Relaxed structures from a DFT study of the reaction O-H* + ZrCp(NMe2)3 → O-Zr(C5H5)(NMe2)2* + HNMe2 (first ligand exchange) on hydroxylated β-Ga2O3(010), with 5.8 terminal OH and 5.8 bridging OH per nm²

They can include metastable forms and reference structures, such as a clean host or a free molecule. Learned potentials proposed many of the starting structures, and made any amorphous part.

A slab (C11Ga48H55N3O88Zr), relaxed in r2SCAN+rVV10 with the first 64 atoms held:
206
Lattice="11.595 0 0 -2.9132 11.8541 0 0 0 30" pbc="T T F"
H 0.086 2.013 6
H 5.876 2.017 6.003
H 3.481 5.823 6.08
H 9.279 5.826 6.08
H 0.776 6.104 6.14
H 6.575 6.106 6.142
H 3.143 9.469 6.338
H 8.938 9.467 6.337
O 2.661 6.245 6.365
O 8.458 6.245 6.366
O -0.102 5.953 6.536
O 5.697 5.956 6.537
O 2.764 10.25 6.752
O 8.56 10.249 6.75
O -0.211 1.915 6.909
O 5.583 1.913 6.912
H -0.789 7.461 7.335
H 5.008 7.463 7.335
H 4.661 0.448 7.402
H 10.461 0.448 7.402
H -1.98 11.414 7.382
H 3.818 11.414 7.382
H 4.384 3.201 7.571
H 10.173 3.206 7.567
Ga 0.117 4.928 8.009
Ga 5.914 4.929 8.009
Ga 2.827 6.977 7.999
Ga 8.624 6.977 8
O 1.466 0.061 8.066
O 7.263 0.061 8.067
O -1.32 7.886 8.054
O 4.477 7.888 8.054
O 1.3 11.826 8.139
O 7.098 11.827 8.137
O 1.547 3.789 8.156
O 7.344 3.789 8.156
O 4.306 3.982 8.152
O 10.102 3.982 8.155
O 1.374 8.075 8.207
O 7.172 8.075 8.207
Ga 1.709 9.922 8.244
Ga 7.506 9.922 8.243
Ga 1.116 1.959 8.26
Ga 6.912 1.959 8.261
Ga 2.921 4.041 9.534
Ga 8.717 4.042 9.535
Ga 4.236 1.048 9.645
Ga 10.034 1.049 9.644
O 2.686 2.036 9.598
O 8.483 2.036 9.598
O 0.06 5.902 9.586
O 5.857 5.903 9.587
O 2.857 5.961 9.554
O 8.654 5.961 9.555
Ga -0.029 7.827 9.558
Ga 5.768 7.827 9.558
O 0.17 9.835 9.603
O 5.967 9.835 9.604
Ga -1.381 10.825 9.586
Ga 4.416 10.825 9.586
O 2.834 9.941 9.747
O 8.632 9.941 9.747
O 0.026 1.931 9.768
O 5.823 1.93 9.769
O -1.287 7.873 11.043
O 4.503 7.891 11.043
O 7.339 3.848 11.132
O 1.536 3.851 11.136
O 4.142 3.974 11.054
O 9.934 3.988 11.081
Ga -0.048 4.841 11.077
Ga 5.763 4.824 11.054
Ga 2.901 7.005 11.064
Ga 8.698 6.996 11.074
O 1.33 8.009 11.138
O 7.131 8.011 11.135
O 4.395 11.821 11.148
O 10.078 0.042 11.183
O 4.275 0.05 11.189
Ga 1.322 1.873 11.225
Ga 7.132 1.882 11.219
Ga 1.548 9.993 11.208
Ga 7.354 9.988 11.211
O -1.402 11.818 11.157
O 5.827 5.901 12.546
O 8.58 2.05 12.64
Ga 2.961 4.047 12.563
Ga 8.788 4.046 12.644
O 0.039 5.885 12.595
O 2.822 5.967 12.584
O 8.608 5.97 12.597
Ga -0.113 7.811 12.564
Ga 5.681 7.813 12.559
O 0.101 9.808 12.639
O 5.898 9.79 12.641
Ga 4.352 1.073 12.727
Ga 10.155 1.062 12.723
O 0.166 1.937 12.75
O 5.965 1.934 12.75
O 2.771 2.064 12.669
O 2.717 9.927 12.733
O 8.521 9.929 12.738
Ga -1.47 10.817 12.714
Ga 4.329 10.802 12.687
O 4.251 4.022 14.026
Ga 5.879 4.837 14.025
O -1.386 7.881 14.016
O 7.414 3.882 14.141
O 9.992 4.042 14.147
Ga 0.003 4.855 14.111
Ga 2.82 6.988 14.111
Ga 8.633 6.975 14.127
O 4.408 7.85 14.055
O 4.277 0.038 14.248
O 10.096 0.013 14.23
Ga 7.259 1.896 14.226
O 1.59 3.889 14.191
O 1.255 7.957 14.155
O 7.06 7.951 14.157
Ga 1.449 9.965 14.21
Ga 7.257 9.96 14.223
O 4.38 11.812 14.227
Ga 1.411 1.904 14.277
O -1.419 11.84 14.265
Ga 3.171 4.033 15.531
O 5.862 5.914 15.522
Ga 5.589 7.827 15.512
Ga -0.29 7.885 15.531
O 8.623 2.106 15.579
O 0.166 5.969 15.631
O 0.068 9.727 15.578
O 5.848 9.699 15.59
O 0.072 1.936 15.695
O 5.898 1.934 15.729
O 2.854 2.193 15.661
O 2.735 5.918 15.652
O 8.728 6.002 15.675
O 2.764 9.839 15.711
O 8.554 9.891 15.734
Ga 4.253 1.014 15.82
Ga 10.048 1.008 15.794
Ga 8.89 4.023 15.827
Ga -1.396 10.809 15.808
Ga 4.39 10.787 15.763
H 1.777 5.971 15.906
H -0.086 2.777 16.191
H 5.376 5.437 16.228
H -0.33 5.418 16.327
H 9.183 6.514 16.394
H 2.222 10.198 16.447
H 6.46 1.596 16.455
H 8.017 10.298 16.457
H 6.736 3.651 16.791
O 10.56 4.085 16.823
O 4.258 4.4 17.089
O -1.241 7.588 17.082
O 4.99 7.55 17.263
O 4.403 11.72 17.321
O 1.541 11.848 17.302
O 7.301 11.806 17.26
H 4.668 3.586 17.414
O -1.202 11.521 17.448
C 7.497 4.01 17.478
H -1.516 8.38 17.553
H 0.93 0.158 17.729
H 7.041 6.208 17.739
H 4.865 8.378 17.74
H 0.656 11.695 17.683
H 3.528 11.688 17.74
H 6.433 11.667 17.667
H 10.354 4.044 17.766
H 0.817 6.098 18.067
C 7.319 5.266 18.195
H 8.272 2.05 18.255
H 1.702 8.366 18.313
C 8.09 3.101 18.436
H 1.796 4.713 18.625
H 6.814 8.305 18.825
C 1.47 5.729 18.869
Zr 4.532 5.933 18.909
H 5.726 3.163 19.139
N 2.607 6.606 19.066
C 2.184 7.98 19.228
H 4.232 2.253 19.503
C 7.884 5.128 19.45
H 3.038 8.619 19.462
C 8.363 3.794 19.597
H 0.842 5.669 19.771
C 6.424 8.381 19.842
C 4.918 3.038 19.867
H 1.448 8.084 20.039
H 6.062 9.411 19.993
N 4.226 4.285 20.117
N 5.383 7.407 20.085
H 7.983 5.916 20.185
H 8.841 3.392 20.479
H 7.273 8.245 20.529
H 5.401 2.649 20.774
H 2.526 3.315 20.919
C 3.241 4.116 21.163
H 2.675 5.036 21.315
C 4.971 7.449 21.476
H 4.162 6.741 21.666
H 4.609 8.451 21.753
H 3.714 3.844 22.118
H 5.8 7.198 22.153

A slab (C11Ga48H55N3O88Zr), relaxed in r2SCAN+rVV10 with the first 64 atoms held:
206
Lattice="11.595 0 0 -2.9132 11.8541 0 0 0 30" pbc="T T F"
H 0.086 2.013 6
H 5.876 2.017 6.003
H 3.481 5.823 6.08
H 9.279 5.826 6.08
H 0.776 6.104 6.14
H 6.575 6.106 6.142
H 3.143 9.469 6.338
H 8.938 9.467 6.337
O 2.661 6.245 6.365
O 8.458 6.245 6.366
O -0.102 5.953 6.536
O 5.697 5.956 6.537
O 2.764 10.25 6.752
O 8.56 10.249 6.75
O -0.211 1.915 6.909
O 5.583 1.913 6.912
H -0.789 7.461 7.335
H 5.008 7.463 7.335
H 4.661 0.448 7.402
H 10.461 0.448 7.402
H -1.98 11.414 7.382
H 3.818 11.414 7.382
H 4.384 3.201 7.571
H 10.173 3.206 7.567
Ga 0.117 4.928 8.009
Ga 5.914 4.929 8.009
Ga 2.827 6.977 7.999
Ga 8.624 6.977 8
O 1.466 0.061 8.066
O 7.263 0.061 8.067
O -1.32 7.886 8.054
O 4.477 7.888 8.054
O 1.3 11.826 8.139
O 7.098 11.827 8.137
O 1.547 3.789 8.156
O 7.344 3.789 8.156
O 4.306 3.982 8.152
O 10.102 3.982 8.155
O 1.374 8.075 8.207
O 7.172 8.075 8.207
Ga 1.709 9.922 8.244
Ga 7.506 9.922 8.243
Ga 1.116 1.959 8.26
Ga 6.912 1.959 8.261
Ga 2.921 4.041 9.534
Ga 8.717 4.042 9.535
Ga 4.236 1.048 9.645
Ga 10.034 1.049 9.644
O 2.686 2.036 9.598
O 8.483 2.036 9.598
O 0.06 5.902 9.586
O 5.857 5.903 9.587
O 2.857 5.961 9.554
O 8.654 5.961 9.555
Ga -0.029 7.827 9.558
Ga 5.768 7.827 9.558
O 0.17 9.835 9.603
O 5.967 9.835 9.604
Ga -1.381 10.825 9.586
Ga 4.416 10.825 9.586
O 2.834 9.941 9.747
O 8.632 9.941 9.747
O 0.026 1.931 9.768
O 5.823 1.93 9.769
O 4.151 3.986 11.044
O 9.949 3.978 11.047
O -1.294 7.89 11.035
O 4.506 7.885 11.037
O 1.54 3.847 11.13
O 7.337 3.846 11.134
Ga -0.034 4.84 11.074
Ga 5.763 4.844 11.078
Ga 2.896 7.013 11.06
Ga 8.698 7.01 11.064
O 1.328 8.02 11.138
O 7.13 8.019 11.141
O 10.071 0.047 11.189
O 4.273 0.051 11.197
Ga 1.334 1.865 11.213
Ga 7.12 1.866 11.222
Ga 1.55 9.999 11.216
Ga 7.346 9.996 11.215
O -1.403 11.807 11.159
O 4.4 11.812 11.159
O 2.78 2.054 12.643
Ga 2.982 4.043 12.556
Ga 8.78 4.042 12.558
O 0.044 5.913 12.573
O 5.858 5.911 12.582
O 2.807 5.965 12.568
O 8.614 5.959 12.573
Ga -0.126 7.827 12.558
Ga 5.674 7.824 12.557
Ga 10.147 1.062 12.734
O 0.171 1.913 12.731
O 5.965 1.91 12.741
O 8.573 2.063 12.665
O 0.095 9.801 12.664
O 5.891 9.798 12.662
O 2.706 9.941 12.742
Ga -1.473 10.81 12.718
Ga 4.318 10.812 12.717
Ga 4.35 1.046 12.763
O 8.506 9.942 12.753
O 4.28 4.04 13.985
O 10.085 4.028 14.003
O 4.386 7.828 14.012
O -1.43 7.857 13.997
O 1.624 3.925 14.149
Ga 0.078 4.914 14.102
Ga 5.867 4.911 14.115
Ga 2.792 6.947 14.108
Ga 8.595 6.937 14.119
Ga 1.413 1.904 14.23
O 7.425 3.927 14.164
O 1.24 7.943 14.178
O 7.052 7.943 14.179
Ga 7.274 9.958 14.248
O 4.297 0.011 14.301
O 10.071 0.029 14.262
Ga 7.197 1.908 14.257
Ga 1.46 9.949 14.259
O -1.422 11.827 14.265
O 4.368 11.833 14.266
O 2.791 2.143 15.539
Ga 3.207 3.971 15.518
Ga 8.991 3.998 15.511
Ga -0.349 7.857 15.523
Ga 5.495 7.863 15.509
O 0.011 1.995 15.608
O 5.82 2.028 15.606
O 8.578 2.17 15.633
O 2.821 5.875 15.641
O 0.072 5.976 15.641
O 0.063 9.689 15.632
O 5.9 9.697 15.614
O 8.612 5.875 15.659
O 5.843 5.964 15.67
O 2.841 9.845 15.65
Ga 10.013 1.045 15.811
O 8.597 9.943 15.793
Ga 4.437 10.809 15.804
Ga -1.329 10.86 15.837
Ga 4.236 1.041 15.857
H -0.058 2.789 16.171
H 5.688 2.835 16.151
H 2.961 9.032 16.18
H 9.143 6.415 16.331
H -0.391 5.466 16.353
H 5.374 5.458 16.381
H 3.279 6.357 16.368
H 8.04 10.392 16.476
O 4.467 4.012 16.886
O 10.322 4.064 16.859
O -1.56 7.6 16.929
O 4.19 7.796 16.879
H 9.439 8.359 16.981
O 10.268 0.037 17.299
O 4.586 11.57 17.421
O 4.354 0.362 17.474
O -1.27 11.701 17.455
H 6.702 0.224 17.63
H 1.387 2.33 17.6
H 0.728 0.034 17.717
H 4.074 3.499 17.666
H 1.765 4.064 17.723
H 6.477 11.726 17.691
H 10.047 3.967 17.774
H 4.466 8.066 17.759
H 1.757 10.305 18.043
C 1.724 3.105 18.287
H -0.161 8.933 18.345
H 5.783 2.076 18.461
H 1.307 7.945 18.495
N 3.005 2.755 18.864
C 0.739 8.782 18.934
N 1.523 10.009 18.99
H 0.94 3.261 19.05
Zr 3.35 0.586 19.213
H 7.086 1.331 19.418
H 3.462 4.745 19.43
H 3.277 8.888 19.434
C 6.117 1.852 19.473
H 0.07 0.426 19.569
H 3.418 10.656 19.613
C 2.755 9.806 19.747
C 3.341 3.744 19.878
H 0.446 8.483 19.944
H -1.477 9.995 19.917
H 6.311 2.813 19.979
C 0.925 0.284 20.216
N 5.13 1.07 20.2
H 4.269 3.481 20.382
C -1.272 10.935 20.405
H 2.558 3.842 20.648
H 2.524 9.703 20.809
C 1.495 1.266 21.048
H 1.172 2.292 21.127
C -0.255 11.182 21.356
H 6.675 0.433 21.48
C 5.65 0.834 21.529
H 0.455 10.456 21.722
C 2.561 0.682 21.752
H 5.048 0.121 22.085
H 5.71 1.765 22.117
H 3.195 1.193 22.458

A slab (C11Ga48H55N3O88Zr), relaxed in r2SCAN+rVV10 with the first 64 atoms held:
206
Lattice="11.595 0 0 -2.9132 11.8541 0 0 0 30" pbc="T T F"
H 0.086 2.013 6
H 5.876 2.017 6.003
H 3.481 5.823 6.08
H 9.279 5.826 6.08
H 0.776 6.104 6.14
H 6.575 6.106 6.142
H 3.143 9.469 6.338
H 8.938 9.467 6.337
O 2.661 6.245 6.365
O 8.458 6.245 6.366
O -0.102 5.953 6.536
O 5.697 5.956 6.537
O 2.764 10.25 6.752
O 8.56 10.249 6.75
O -0.211 1.915 6.909
O 5.583 1.913 6.912
H -0.789 7.461 7.335
H 5.008 7.463 7.335
H 4.661 0.448 7.402
H 10.461 0.448 7.402
H -1.98 11.414 7.382
H 3.818 11.414 7.382
H 4.384 3.201 7.571
H 10.173 3.206 7.567
Ga 0.117 4.928 8.009
Ga 5.914 4.929 8.009
Ga 2.827 6.977 7.999
Ga 8.624 6.977 8
O 1.466 0.061 8.066
O 7.263 0.061 8.067
O -1.32 7.886 8.054
O 4.477 7.888 8.054
O 1.3 11.826 8.139
O 7.098 11.827 8.137
O 1.547 3.789 8.156
O 7.344 3.789 8.156
O 4.306 3.982 8.152
O 10.102 3.982 8.155
O 1.374 8.075 8.207
O 7.172 8.075 8.207
Ga 1.709 9.922 8.244
Ga 7.506 9.922 8.243
Ga 1.116 1.959 8.26
Ga 6.912 1.959 8.261
Ga 2.921 4.041 9.534
Ga 8.717 4.042 9.535
Ga 4.236 1.048 9.645
Ga 10.034 1.049 9.644
O 2.686 2.036 9.598
O 8.483 2.036 9.598
O 0.06 5.902 9.586
O 5.857 5.903 9.587
O 2.857 5.961 9.554
O 8.654 5.961 9.555
Ga -0.029 7.827 9.558
Ga 5.768 7.827 9.558
O 0.17 9.835 9.603
O 5.967 9.835 9.604
Ga -1.381 10.825 9.586
Ga 4.416 10.825 9.586
O 2.834 9.941 9.747
O 8.632 9.941 9.747
O 0.026 1.931 9.768
O 5.823 1.93 9.769
O 4.149 3.98 11.046
O -1.292 7.874 11.044
O 4.506 7.884 11.038
O 1.543 3.848 11.133
O 7.341 3.848 11.137
O 9.946 3.98 11.054
Ga -0.035 4.839 11.072
Ga 5.762 4.837 11.071
Ga 2.899 7.004 11.073
Ga 8.695 6.997 11.08
O 1.327 8.011 11.141
O 7.13 8.014 11.138
O 4.272 0.047 11.191
O 10.073 0.048 11.185
Ga 1.331 1.873 11.219
Ga 7.128 1.871 11.212
Ga 1.544 9.989 11.21
Ga 7.348 9.991 11.21
O -1.4 11.818 11.152
O 4.398 11.816 11.152
Ga 8.785 4.047 12.575
Ga 2.986 4.05 12.566
O 0.037 5.889 12.582
O 5.855 5.903 12.567
O 2.812 5.966 12.591
O 8.612 5.963 12.606
Ga -0.129 7.808 12.572
Ga 5.676 7.816 12.563
O 0.089 9.798 12.648
O 5.891 9.804 12.648
Ga 4.352 1.057 12.74
Ga 10.156 1.069 12.723
O 0.175 1.928 12.743
O 5.966 1.917 12.729
O 2.78 2.058 12.662
O 8.572 2.06 12.658
O 2.7 9.945 12.742
O 8.51 9.943 12.737
Ga -1.476 10.816 12.704
Ga 4.317 10.804 12.698
O 4.293 4.019 13.991
O 10.067 3.989 14.033
O -1.412 7.847 14.029
O 4.388 7.855 14.002
Ga 0.066 4.871 14.101
Ga 5.877 4.911 14.101
Ga 2.808 6.958 14.143
O 10.075 0.028 14.24
Ga 7.205 1.897 14.226
O 1.638 3.909 14.168
O 7.425 3.902 14.189
Ga 8.593 6.965 14.152
O 1.242 7.935 14.165
O 7.045 7.967 14.156
Ga 1.434 9.949 14.227
Ga 7.247 9.953 14.223
O 4.36 11.824 14.245
O 4.27 0.022 14.274
Ga 1.433 1.91 14.255
O -1.43 11.836 14.254
Ga 3.234 4.007 15.532
Ga -0.293 7.834 15.54
Ga 5.476 7.868 15.536
O 0.045 1.983 15.646
O 5.824 1.971 15.617
O 8.571 2.113 15.635
O 2.804 2.17 15.638
Ga 8.966 3.984 15.555
O 0.096 5.933 15.621
O 5.922 5.999 15.596
O 0.053 9.692 15.579
O 5.855 9.717 15.624
O 2.855 5.889 15.678
O 8.654 5.89 15.68
O 2.809 9.84 15.654
O 8.552 9.875 15.721
Ga 4.229 1.022 15.826
Ga 10.047 1.03 15.789
Ga -1.402 10.786 15.778
Ga 4.396 10.803 15.78
H 5.698 2.82 16.11
H -0.021 2.749 16.245
H -0.367 5.454 16.348
H 5.497 5.474 16.328
H 3.382 6.412 16.363
H 9.163 6.391 16.379
H 8.026 10.29 16.445
H 2.429 9.758 16.546
O 4.643 4.093 16.758
O 10.29 4.012 16.894
H 7.384 0.91 17.039
O -1.344 7.522 17.033
O 4.368 7.561 16.973
O 7.399 11.843 17.249
O 4.377 11.834 17.307
O 4.31 0.126 17.423
H 3.988 8.331 17.429
O -1.226 11.521 17.413
H -1.703 8.299 17.471
H 0.882 0.113 17.706
H 4.624 3.89 17.709
H 6.581 11.654 17.724
H 0.453 11.847 17.683
H 9.951 4.074 17.793
H 5.603 1.864 17.896
H 1.675 7.954 17.879
H 0.879 9.544 17.852
H 8.219 2.532 18.076
C 1.534 8.899 18.441
C 6.08 2.345 18.736
C 7.403 2.89 18.69
N 2.809 9.545 18.733
Zr 2.966 11.674 19.219
H 3.564 7.642 19.332
H 8.904 0.789 19.372
H 0.989 8.62 19.355
C 7.479 3.911 19.633
H -0.085 10.696 19.579
C 5.339 3.128 19.675
C 3.525 8.681 19.684
H 4.55 9.023 19.827
H 4.298 2.979 19.936
H 8.365 4.476 19.897
C 6.206 4.061 20.237
C 8.825 0.228 20.302
H 6.64 11.255 20.287
H 2.248 0.236 20.494
C 0.074 11.274 20.488
N 4.563 11.603 20.506
N 1.423 11.791 20.566
H 3.027 8.663 20.666
H 5.96 4.764 21.021
H 9.126 0.914 21.106
H -0.156 10.625 21.346
C 4.501 0.728 21.776
H 5.489 1.186 21.819
H 3.763 1.541 21.818
C 4.446 11.005 21.825
H 5.14 10.159 21.938
H 3.437 10.631 22.002
H 4.686 11.734 22.612
H 4.359 0.108 22.674

A slab (C11Ga48H55N3O88Zr), relaxed in r2SCAN+rVV10 with the first 64 atoms held:
206
Lattice="11.595 0 0 -2.9132 11.8541 0 0 0 30" pbc="T T F"
H 0.086 2.013 6
H 5.876 2.017 6.003
H 3.481 5.823 6.08
H 9.279 5.826 6.08
H 0.776 6.104 6.14
H 6.575 6.106 6.142
H 3.143 9.469 6.338
H 8.938 9.467 6.337
O 2.661 6.245 6.366
O 8.458 6.245 6.366
O -0.102 5.953 6.536
O 5.697 5.956 6.538
O 2.764 10.25 6.752
O 8.56 10.249 6.75
O -0.211 1.915 6.909
O 5.583 1.913 6.912
H -0.789 7.461 7.334
H 5.008 7.463 7.335
H 4.661 0.448 7.402
H 10.461 0.448 7.402
H -1.98 11.414 7.382
H 3.818 11.414 7.382
H 4.384 3.201 7.571
H 10.173 3.206 7.567
Ga 0.117 4.928 8.009
Ga 5.914 4.929 8.009
Ga 2.827 6.977 7.999
Ga 8.624 6.977 8
O 1.466 0.061 8.066
O 7.262 0.062 8.067
O -1.32 7.886 8.054
O 4.476 7.888 8.054
O 1.3 11.826 8.138
O 7.098 11.827 8.137
O 1.547 3.789 8.156
O 7.344 3.789 8.156
O 4.306 3.982 8.152
O 10.102 3.982 8.155
O 1.374 8.075 8.206
O 7.172 8.075 8.206
Ga 1.709 9.922 8.244
Ga 7.506 9.922 8.244
Ga 1.116 1.959 8.26
Ga 6.912 1.959 8.261
Ga 2.921 4.041 9.534
Ga 8.717 4.042 9.535
Ga 4.236 1.048 9.644
Ga 10.034 1.049 9.644
O 2.686 2.036 9.598
O 8.483 2.036 9.598
O 0.06 5.902 9.586
O 5.857 5.903 9.587
O 2.857 5.961 9.554
O 8.654 5.961 9.554
Ga -0.03 7.827 9.558
Ga 5.768 7.827 9.558
O 0.17 9.834 9.603
O 5.967 9.835 9.604
Ga -1.381 10.825 9.586
Ga 4.416 10.825 9.586
O 2.834 9.941 9.747
O 8.632 9.941 9.747
O 0.026 1.931 9.768
O 5.823 1.93 9.769
O 4.149 3.978 11.05
O 9.947 3.977 11.044
O -1.296 7.883 11.036
O 4.503 7.879 11.04
O 1.542 3.846 11.135
O 7.337 3.846 11.135
Ga -0.035 4.834 11.065
Ga 5.761 4.838 11.07
Ga 2.896 7.002 11.072
Ga 8.694 7.003 11.072
O 1.331 8.017 11.139
O 7.127 8.015 11.139
O 4.277 0.049 11.189
O 10.072 0.048 11.188
Ga 1.331 1.868 11.22
Ga 7.126 1.868 11.223
Ga 1.551 9.994 11.213
Ga 7.348 9.993 11.211
O -1.401 11.813 11.158
O 4.396 11.813 11.158
Ga 2.987 4.039 12.57
Ga 8.782 4.041 12.559
O 0.05 5.909 12.558
O 5.844 5.9 12.572
O 2.815 5.958 12.59
O 8.608 5.959 12.589
Ga -0.129 7.823 12.559
Ga 5.669 7.817 12.564
O 5.888 9.799 12.649
Ga 4.353 1.064 12.734
Ga 10.151 1.062 12.733
O 0.173 1.918 12.742
O 5.971 1.92 12.749
O 2.776 2.058 12.659
O 8.574 2.058 12.663
O 0.09 9.802 12.65
O 2.709 9.941 12.748
O 8.506 9.941 12.744
Ga -1.478 10.817 12.717
Ga 4.321 10.815 12.715
O 4.291 4.006 14.009
O 10.09 4.016 13.985
O -1.421 7.848 14.011
O 4.38 7.849 14.019
Ga 0.087 4.9 14.076
Ga 5.879 4.891 14.093
Ga 2.8 6.954 14.133
Ga 8.593 6.953 14.134
O 1.637 3.913 14.174
O 7.434 3.906 14.178
O 1.249 7.947 14.161
O 7.04 7.941 14.159
Ga 7.239 9.949 14.226
Ga 1.448 9.955 14.234
O 4.267 0.026 14.252
O 10.06 0.022 14.251
Ga 1.405 1.902 14.262
Ga 7.21 1.898 14.267
O -1.44 11.828 14.275
O 4.365 11.828 14.268
Ga 3.218 3.988 15.541
Ga 9.023 3.994 15.517
Ga -0.304 7.847 15.517
Ga 5.493 7.844 15.53
O 0.015 1.987 15.642
O 2.792 2.156 15.619
O 8.594 2.163 15.643
O 0.104 5.963 15.6
O 5.906 5.957 15.615
O 0.043 9.691 15.587
O 5.84 9.689 15.591
O 5.835 1.947 15.668
O 2.87 5.89 15.672
O 8.65 5.885 15.675
O 8.54 9.869 15.734
Ga 4.215 1.02 15.817
Ga 10.021 1.017 15.812
O 2.741 9.899 15.758
Ga -1.406 10.791 15.811
Ga 4.398 10.801 15.81
H -0.166 2.841 16.107
H 5.739 2.747 16.223
H -0.413 5.423 16.269
H 5.456 5.447 16.335
H 3.401 6.401 16.353
H 9.18 6.392 16.357
H 8.003 10.288 16.448
H 2.202 10.327 16.468
O 4.591 4.028 16.845
O 10.418 4.071 16.773
O -1.37 7.537 17.015
O 4.423 7.535 17.025
H -1.811 8.325 17.347
O 1.486 11.835 17.284
O 7.344 11.831 17.278
H 3.983 8.325 17.351
O 4.586 11.538 17.443
H 1.268 5.012 17.461
O -1.304 11.494 17.468
H 6.707 0.166 17.71
H 0.609 11.692 17.68
H 6.465 11.672 17.669
H -2.177 11.809 17.742
H 0.971 2.344 17.827
H 4.267 4.032 17.753
H 10.297 4.027 17.768
C 1.713 4.414 18.244
C 1.539 3.018 18.449
H 8.927 2.328 18.595
H 8.227 4.684 18.674
H 0.006 6.792 18.948
C 2.582 4.902 19.257
H 10.396 1.834 19.436
H 2.91 5.925 19.37
C 9.559 2.538 19.472
N 10.034 3.917 19.477
C 8.917 4.847 19.52
H 9.269 5.878 19.462
C 2.278 2.654 19.589
C 0.161 7.232 19.939
H 1.083 7.834 19.903
H 2.345 1.657 19.997
C 2.917 3.815 20.094
H -0.679 7.925 20.095
Zr 0.354 4.283 20.336
H 8.959 2.307 20.365
H 8.32 4.736 20.438
H 3.543 3.866 20.974
N 0.21 6.219 20.974
N 0.431 3.232 22.084
H 10.106 4.115 22.207
H 2.246 2.219 22.319
C 0.408 6.792 22.285
H 1.34 7.376 22.335
H -0.414 7.473 22.55
C 1.285 2.332 22.818
C 10.752 3.423 22.764
H 0.831 1.335 22.918
H 10.202 2.478 22.875
H 0.46 6.009 23.042
H 1.472 2.705 23.835
H -0.703 3.852 23.766
